Formula & Space group & Functional & Cr 3d partial density of states at the Fermi level per eV per Cr atom & As 4s partial density of states at the Fermi level per eV per As atom & As 4p partial density of states at the Fermi level per eV per As atom \\
\hline
monoclinic As2Cr & C2/m, #12 & r2SCAN & 0.56 & 0.015 & 0.19 \\